Calculated properties

the reaction cyclo[C(CH3)CH2CH2CHCH]* → MeCpH* + H* on Si-terminated PtSi(011) (axes b < a < c) (MeCpH: 1-methylcyclopentadiene) was studied in RPBE//rev-vdW-DF2, where its activation barrier from the adsorbed reactant equals 0.99 eV.

the decomposition of surface-bound HN(CH3)2 to surface-bound CH3NHCH2 and hydrogen adatom on Ir(111) was studied in r2SCAN+rVV10//rev-vdW-DF2 (remark: the same calculation in rev-vdW-DF2 missed its lab check), where its activation barrier from the adsorbed reactant equals 0.73 eV and its energy of the transition state relative to the gas-phase reactant equals -1.08 eV.

the reaction CH2N* → CH2* + N* on Ru/Si-terminated CsCl-type RuSi(110) was studied in RPBE//rev-vdW-DF2, where its activation barrier from the adsorbed reactant equals 2.15 eV.

the reaction Ru(dmbd)* → Ru* + dmbd* on Ru(10-15) (dmbd: 2,3-dimethylbutadiene) was studied in optB88-vdW//rev-vdW-DF2 (remark: the same calculation in rev-vdW-DF2 missed its lab check), where its activation barrier from the adsorbed reactant equals 0.37 eV.

SiHOC(CH3)(CHC(CH3)(O))(a) fragmentation to acac(a) + SiH(a) on (011)-oriented, Si-terminated RhSi (MnP type, axes chosen so that b < a < c) (acac: acetylacetonate) was studied in rev-vdW-DF2 (remark: this method missed its lab check), where its activation barrier from the adsorbed reactant equals 1.43 eV.

Within optB88-vdW//rev-vdW-DF2, the reaction Ta(N(CH3)2)2(NH3)* → Ta(N(CH3)2)2(NH2)* + H* on N-terminated ε-TaN(10-11) (remark: the same calculation in rev-vdW-DF2 missed its lab check) is found to have an activation barrier from the adsorbed reactant of 0.70 eV.

Within RPBE//rev-vdW-DF2, SiI4(ads) → SiI3(ads) + I(ads) on TiSi(210) (Si termination, b < c < a setting) (remark: an adsorbate has partly split; it probably has a faster way to split) is found to have an activation barrier from the adsorbed reactant of 0.07 eV.

Within r2SCAN+rVV10//rev-vdW-DF2, Al(CH3CH(CH2)CH3)2F* → Al(CH3CH(CH2)CH3)F* + CH3CH(CH2)CH3* on the Al/Rh-terminated RhAl(110) surface (remark: the same calculation in rev-vdW-DF2 missed its lab check) is found to have an activation barrier from the adsorbed reactant of 0.34 eV and an energy of the transition state relative to the gas-phase reactant of -2.06 eV.

the reaction SiF2(CH3)2* → SiF(CH3)2* + F* on Mo(110) was studied in RPBE//rev-vdW-DF2 (remark: the reactant is unbound in this method, so this means little), where its activation barrier from the adsorbed reactant equals 1.03 eV.

Within r2SCAN+rVV10//rev-vdW-DF2, the reaction H2* → 2 H* on Si-terminated C49-TiSi2(021) (axes a < c < b) (remark: the same calculation in rev-vdW-DF2 missed its lab check; DFT didn't follow the whole path) is found to have an activation barrier from the adsorbed reactant of 0.16 eV and an energy of the transition state relative to the gas-phase reactant of 0.12 eV.

the reaction Ir(CH3CH(CH2)CH3)F5* → IrF5* + CH3CH(CH2)CH3* on Al/Ir-terminated IrAl(110) was studied in RPBE//rev-vdW-DF2 (remark: a bond is so stretched that an adsorbate may be little more than its pieces; the barrier may be far too high, as the path may not begin at the reactant's lowest pose; only an estimate, as no saddle converged), where its activation barrier from the adsorbed reactant equals 0.78 eV.

Within RPBE//rev-vdW-DF2, the elementary step Si(CH3)2(CHCH2)* → Si(CH3)2* + CH2CH* on θ-CuAl2(001) with Al termination is found to have an activation barrier from the adsorbed reactant of 0.82 eV.

Within RPBE//rev-vdW-DF2, the reaction Mo(NH2)F4* → Mo(HF)(NH)F3* on Mo/N-terminated β-Mo2N(001) is found to have an activation barrier from the adsorbed reactant of 1.52 eV.

Al(CH2CHCH2)(N(CH3)2)(ads) → Al(CH2CHCH2)(ads) + N(CH3)2(ads) on NiAl(110) (Al/Ni-terminated) was studied in optB88-vdW//rev-vdW-DF2 (remark: the same calculation in rev-vdW-DF2 missed its lab check; the saddle has no imaginary mode on a rigid slab), where its activation barrier from the adsorbed reactant equals 1.00 eV.

Within rev-vdW-DF2, the surface reaction CH2CH_ads → C2H2_ads + H_ads on NiSi(111), Ni/Si termination (remark: this method missed its lab check) is found to have an activation barrier from the adsorbed reactant of 1.30 eV.

Within rev-vdW-DF2, the reaction Al(CH3CH(CH3)O)(C2H5)* → Al(CH3CH(CH3)O)* + C2H5* on Al-terminated γ-TiAl(110) (remark: this method missed its lab check) is found to have an activation barrier from the adsorbed reactant of 0.86 eV.

the decomposition of surface-bound HCOO to surface-bound HCO and oxygen adatom on Rh(211) was studied in r2SCAN+rVV10//rev-vdW-DF2 (remark: the same calculation in rev-vdW-DF2 missed its lab check; the slab's lower magnetic state isn't used), where its activation barrier from the adsorbed reactant equals 1.51 eV.

the reaction Al(CH3)F2* → Al(CH3)F* + F* on Al-terminated RuAl(100) was studied in RPBE//rev-vdW-DF2, where its activation barrier from the adsorbed reactant equals 0.97 eV and its energy of the transition state relative to the gas-phase reactant equals -0.78 eV.

Within optB88-vdW//rev-vdW-DF2, the reaction SiOH* → OH* + Si* on Si-terminated tetragonal MoSi2(112) (remark: the same calculation in rev-vdW-DF2 missed its lab check; the surface itself rearranges) is found to have an activation barrier from the adsorbed reactant of 0.60 eV.

Within optB88-vdW//rev-vdW-DF2, the reaction SiH3N(CH3)2* → SiH2N(CH3)2* + H* on Si-terminated ZrSi2(021) (axes c < a < b) (remark: the same calculation in rev-vdW-DF2 missed its lab check; DFT didn't follow the whole path) is found to have an activation barrier from the adsorbed reactant of 0.22 eV and an energy of the transition state relative to the gas-phase reactant of -0.80 eV.

the reaction Al(CH3CH(CH2)CH3)(Cp)* → Al(CH3CH(CH2)CH3)* + (Cp)* on Al-terminated Al3Ta(110) was studied in RPBE//rev-vdW-DF2, where its activation barrier from the adsorbed reactant equals 0.53 eV.

dissociation of adsorbed CH2N into adsorbed CH2 and an adsorbed N atom on Si-terminated IrSi(011) (axes b < a < c) was studied in optB88-vdW//rev-vdW-DF2 (remark: the same calculation in rev-vdW-DF2 missed its lab check), where its activation barrier from the adsorbed reactant equals 1.97 eV.

the decomposition of surface-bound COH to surface-bound CO and hydrogen adatom on Ni(111) was studied in optB88-vdW//rev-vdW-DF2 (remark: the same calculation in rev-vdW-DF2 missed its lab check), where its activation barrier from the adsorbed reactant equals 0.99 eV.

the surface reaction AlHCl2_ads → AlHCl_ads + Cl_ads on CoAl(110), Al/Co termination was studied in optB88-vdW//rev-vdW-DF2 (remark: the same calculation in rev-vdW-DF2 missed its lab check), where its activation barrier from the adsorbed reactant equals 0.16 eV and its energy of the transition state relative to the gas-phase reactant equals -2.51 eV.

Within rev-vdW-DF2, the elementary step *CH3CH2CHC → *CH3CHCHC + *H over Sc/Si-terminated ScSi(010) (lattice parameters ordered c < a < b) (remark: this method missed its lab check; the program warned about an electronic state) is found to have an activation barrier from the adsorbed reactant of 0.83 eV.

the decomposition of surface-bound BHN(CH3)2 to surface-bound BN(CH3)2 and hydrogen adatom on W(110) was studied in RPBE//rev-vdW-DF2, where its activation barrier from the adsorbed reactant equals 0.38 eV.

the elementary step *Al(CH3CH(CH2)CH3)F → *Al(CH3CH(CH2)CH3) + *F on the Al termination of Al3Ti(110) was studied in rev-vdW-DF2 (remark: this method missed its lab check), where its activation barrier from the adsorbed reactant equals 0.52 eV.

the reaction Ti(N(CH3)2)2Cl2* → Ti(N(CH3)2)Cl2* + N(CH3)2* on N/Ti-terminated TiN(100) was studied in optB88-vdW//rev-vdW-DF2 (remark: the same calculation in rev-vdW-DF2 missed its lab check), where its activation barrier from the adsorbed reactant equals 1.62 eV and its energy of the transition state relative to the gas-phase reactant equals -2.00 eV.

loss of one I atom from adsorbed SiFI2 to the surface, forming SiFI* and I*, on Si-terminated Mo3Si(110) was studied in RPBE//rev-vdW-DF2, where its activation barrier from the adsorbed reactant equals 0.25 eV.